DFT results

Q: What does r²SCAN give for polar orthorhombic (Pca21) Hf0.5Zr0.5O2 with Ga on 6.25% of the cation sites and compensating vacancies on 1.56% of the O sites (clamped to the polar phase's (001) plane at -2% biaxial strain, in its own lowest orientation, one quasi-random Hf15Zr15Ga2O63 cell) (remark: not checked against measurements)?
A: The smallest pseudocubic lattice constant is 4.937 Å, the intermediate pseudo-cubic cell parameter is 5.158 Å and the largest of the three pseudocubic cell lengths is 5.281 Å.

Task: estimate the r²SCAN result for an O atom (bonded to 3 Ga; 2.38 Å from the defect) (the lower in coupling of 2 such) at interstitial H (charge -1; as a hydroxyl; nearest metals Ga at 2.4 Å, Zn at 2.4 Å, Ga at 2.7 Å, Ga at 2.8 Å and Ga at 2.8 Å) in amorphous oxide of Ga and Zn in the atomic ratio 1:1 (remark: such values missed their lab check; a learned potential made the glass; metals trap two of the electrons, and in HSE06 such forms are almost never as stable as charge +1; includes a lasting rearrangement of the glass).
Answer: ¹⁷O quadrupole coupling constant (C_Q) 4.74 MHz and EFG asymmetry parameter η 0.47

Q: What does r2SCAN+rVV10 give for the reaction Ru(EtCp)2 → C14H17Ru* + H* (by C-H scission; Ru(EtCp)2 = bis(ethylcyclopentadienyl)ruthenium) at a full inhibitor layer of trimethylamine (bound by NMe3 → C3H8N* + ½ H2; 3.2 per nm²) on bare Ru(0001) (1.57 nm² cell) (remark: not checked against measurements)?
A: The reaction energy to the adsorbed products, relative to the separated reactants is -0.32 eV.

Q: What does HSE06 + Boltzmann transport with a constant relaxation time give for Sc4Ir7Ge6 (space group Im-3m) (r2SCAN structure) (remark: the same calculation in r2SCAN missed its lab check on Hall coefficients for a constant mean free path)?
A: The ordinary RH at 295 K (low-field limit, negative if electron-like) is -2.64 ×10⁻¹⁰ m³/C.

Q: What does B2GP-PLYP-D3(BJ)//ωB97X-D3(BJ) give for the gas-phase dissociative electron attachment e⁻ + ZnMe(StBu) → Zn(StBu)⁻ + CH3 (remark: not checked against measurements)?
A: The thermochemical onset at 0 K is 1.40 eV.

Task: estimate the rev-vdW-DF2 result for pseudomorphic Rh on Fe(110) (remark: the same calculation in r2SCAN+rVV10 missed its lab check on wetting; a layer relaxed to another structure in this method).
Answer: formation energy per atom of monolayer 1 relative to the unstrained bulk metal (negative = wetting) 0.17 eV, layer 2 addition energy per atom, relative to the equilibrium bulk metal 0.65 eV, layer 3 addition energy per atom, relative to the equilibrium bulk metal 0.56 eV, first-monolayer wetting energy per unit area relative to the bulk metal (negative = wetting) 0.49 J m-2, binding energy per atom of the first monolayer relative to free atoms (positive = bound) 5.94 eV and overlayer-to-subsurface energy difference per atom, E_sub − E_surf, for the first ML capped by one substrate layer 0.36 eV

Task: estimate the r2SCAN+rVV10 result for the band of the bend of SiH bonded to three C (8 modes per cell) at the reacting site after the step Si-H* + HfCl4 → Si-HfCl3* + HCl on H-terminated 4H-SiC(0001) (one H per surface Si atom) (1.0 nm² cell) (remark: not checked against measurements; the product may have lower forms; less sure, as it couples to atoms that were held).
Answer: out-of-plane IR intensity per cell 17 km/mol

Q: What does PBEsol on rescaled r2SCAN geometries give for the helium interstitial (He_i) in NiSi (space group #62) (most stable site, He next to 4 Si and 6 Ni, He taken from He gas) (remark: not checked against measurements)?
A: The heat of solution without zero-point correction is 3.69 eV and the solution energy E_sol with r²SCAN ZPE is 3.82 eV.

Q: What does HSE06 give for a C vacancy near the interface of SiO2 on 4H-SiC(11-20) (2.2 Å into the 4H-SiC from interface 2, at a site bonded to 4 Si, Fermi level at the VBM of 4H-SiC, against graphite) (remark: one site in one model; the defect moves or rebonds away from this site; not checked against measurements)?
A: The defect formation energy E_f for q = +2 is 0.16 eV, the defect formation energy E_f for q = +1 is 0.25 eV and the defect formation energy E_f for q = 0 is 1.90 eV.

Q: What does transition-state theory on r2SCAN-D4//PBE0-D3(BJ) give for the gas-phase reaction Si(nPr)Cl3 → SiHCl3 + propene (remark: not checked against measurements)?
A: The decadic logarithm of k∞ in s⁻¹ at a temperature of 200 °C is -20.4, the decadic logarithm of k∞ in s⁻¹ at a temperature of 300 °C is -14.5 and the decadic logarithm of k∞ in s⁻¹ at a temperature of 400 °C is -10.3.

Task: estimate the transition-state theory on HSE06-D3(BJ)//r2SCAN+rVV10 (no better than guessing on published processes) result for the initial uptake of dimethylbis(methylcyclopentadienyl)hafnium with no inhibitor on Si(100)-(2×1):H with one H per dimer atom versus amorphous SiO2 with 4.1 OH nm⁻² (precursor at 10 Pa) (remark: r2SCAN+rVV10 missed its lab check on sticking probabilities; first steps on ideal surfaces, not a film's selectivity; one patch of a glass that a learned potential made; the slab has a lower form; this approach missed its lab check on selectivity).
Answer: log10 uptake rate ratio (H-terminated Si/SiO2) at 150 °C -9.4, log10 uptake rate ratio (H-terminated Si/SiO2) at 250 °C -7.8 and log10 uptake rate ratio (H-terminated Si/SiO2) at 350 °C -6.5

Q: What does B3LYP-D4/C-PCM with no outer waters give for [AuCl(H2O)3]2+ in water (square planar, singlet)?
A: The O-H bond distance (most positive H) is 0.982 Å, the ZPE correction is 206.9 kJ mol⁻¹ and the gold coordination number (CN) is 4.

Q: What does scalar-relativistic LDA give for an isolated neutral Fe–Hg atom pair (lowest electronic state found, relative to the separate atoms) (remark: not checked against measurements)?
A: The interatomic potential at 2.4 Å is -0.540 eV and the interatomic potential at 2.6 Å is -0.627 eV.

Task: estimate the LAK with a full core hole on r2SCAN geometries result for an O atom (of a hydroxyl; neighbours Ga at 1.89 Å (which has 4 O), Zn at 2.06 Å (4 O); H at 0.965 Å; 0.97 Å from the defect) at interstitial H (charge +1; as a hydroxyl; nearest metals Ga at 2.4 Å, Zn at 2.6 Å, Zn at 2.7 Å, Zn at 2.8 Å and Ga at 3.2 Å) in amorphous oxide with a metal composition of In:Ga:Zn = 1:3:6 (1 eV broadening, energy scale calibrated to ZnO's measured peak) (remark: such values missed their lab check; a learned potential made the glass).
Answer: O K-edge XANES onset energy at σ = 0.25 Mb 532.77 eV, O K-edge XAS centroid (528–548 eV) 539.31 eV, oxygen K-edge absorption peak energy (1st of 4 peaks) 536.5 eV, O K-edge NEXAFS peak energy (2nd peak out of 4) 538.3 eV, hν at O K-edge XAS peak 3 of 4 541.9 eV and O K-edge XANES peak energy (peak 4 of 4) 546.2 eV

Task: estimate the ωB97X-D3(BJ) result for gaseous MoO(OSi(OSiH3)3)Br2F.
Answer: molecular dipole moment 3.09 D

Q: What does TASK give for near-interface W_Ga plus H in an a-HfO2/a-InGa3Zn2O8 stack (1.5 Å into the amorphous InGa3Zn2O8 from interface 1) (remark: one site in one model; one charge is only metastable; the glass itself may hold the carrier; includes a wider rearrangement of the stack; the same calculation in HSE06 missed its lab check)?
A: The ε(+4/+3) − E_VBM, a-InGa3Zn2O8 is 3.00 eV, the ε(+3/+2) − E_VBM, a-InGa3Zn2O8 is 3.27 eV, the ε(+3/+1) − E_VBM, a-InGa3Zn2O8 is 3.08 eV, the ε(+2/+1) − E_VBM, a-InGa3Zn2O8 is 2.89 eV and the ε(+1/0) − E_VBM, a-InGa3Zn2O8 is 3.59 eV.

Q: What does r2SCAN+rVV10 give for the etch step *AlH + *H → AlH2(g) (the Al is an adatom, and takes H from the terrace) on Al(111) + 3.6 H nm⁻² (terrace) (1.10 nm² cell) (remark: not checked against measurements)?
A: The activation energy referenced to the starting configuration of the path is 0.14 eV and the reverse activation energy from the adsorbed products is 0.81 eV.

Task: estimate the HSE06 on r2SCAN+rVV10 geometries result for polar orthorhombic (Pca21) HfO2 with Ca on 3.12% of the cation sites and compensating vacancies on 1.56% of the O sites (clamped to the polar phase's (001) plane at -2% biaxial strain, in its own lowest orientation, one quasi-random Hf31CaO63 cell) (remark: not checked against measurements).
Answer: E_HOMO − E_HOMO(polar Pca2_1 film), anion-aligned -0.06 eV and conduction-band-minimum shift from the polar Pca21 film's value, anion-aligned -0.04 eV

Task: estimate the B2GP-PLYP-D3(BJ)//ωB97X-D3(BJ) result for the gas-phase dissociative ionization e⁻ + SiHF3 → SiF3 + H⁺ + 2 e⁻ (remark: not checked against measurements).
Answer: thermochemical onset at 0 K 17.75 eV

Task: estimate the HSE06 result for an O vacancy with added 2 H near the interface of orthorhombic Hf0.5Zr0.5O2(100) on amorphous SiO2 (0.3 Å into the orthorhombic Hf0.5Zr0.5O2 from interface 1) (remark: one site in one model; not checked against measurements).
Answer: binding energy (positive if bound) relative to 2 separate atoms of interstitial H 2.8 Å into the amorphous SiO2 (Fermi level at the CBM of orthorhombic Hf0.5Zr0.5O2) -1.08 eV

Q: What does optB88-vdW//rev-vdW-DF2 give for decomposition of adsorbed Ti(NH)F3 to adsorbed TiF3 and adsorbed NH on N/Ti-terminated TiN(100) (remark: this method puts whole depositions too far uphill)?
A: The ΔrE for separately adsorbed species is 2.02 eV.

Q: What does HISS give for one extra H2O molecule (intact or dissociated into two OH groups) in amorphous In-Ga-Zn-O (In:Ga:Zn = 1:1:2) (at a site beside a void where it rests at charge 0 as two hydroxyls, with O bonded to Ga at 1.86 Å, In at 2.21 Å, and O bonded to Zn at 1.96 Å, Zn at 2.11 Å, In at 2.22 Å, Fermi level at the conduction band minimum, against water vapour) (remark: a learned potential made the glass; not checked against measurements, and a related check on crystals missed; without dispersion; one site in one model)?
A: The E^f (q = 0) is -1.20 eV.

Task: estimate the RPBE on r2SCAN geometries result for Al migration by the vacancy mechanism in NiAl (space group Pm-3m) (self-diffusion) (remark: not checked against measurements; an upper bound; activation energies built on it missed their lab check).
Answer: activation energy for migration in three dimensions 1.69 eV

Q: What does PW6B95-D3(BJ)//ωB97X-D3(BJ) give for the gas-phase reaction Ru(chd)(CO)2 + Si(OOH)(OSiH3)3 → RuH(OOSi(OSiH3)3)(chd)(CO)2 (second reactant: a molecular model of a hydroperoxide; surface modeled: silica; chd: 1,3-cyclohexadiene) (remark: not checked against measurements)?
A: The Δ‡H at 298 K (singlet PES, referenced to separated reactants) is 51.1 kJ mol⁻¹.